GGA-PBE gives Cs2Rh3Pb5 [R-3m] a magnetization M of 0.0 μB per atom. r²SCAN predicts that Be$_{68}$AuAg [No. 143] has a magnetization M of 0.0 μB per atom. r2SCAN+rVV10 predicts that Sc2Po3 [R-3m] has a magnetization M of 0.0 μB per atom. GGA-PBE predicts that CoPaB$_{4}$ [No. 65] has a magnetization M of 0.0 μB per atom. r²SCAN gives HfLi$_{2}$N$_{2}$ [No. 164] a magnetization M of 0.0 μB per atom. r²SCAN gives Gd2CBr [R-3m] a magnetization M of 3.7 μB per atom. r2SCAN+rVV10 gives Ag2TiO3 [C2/m] a magnetization M of 0.0 μB per atom. r²SCAN predicts that BaSn(BO3)2 [R-3] has a magnetization M of 0.0 μB per atom.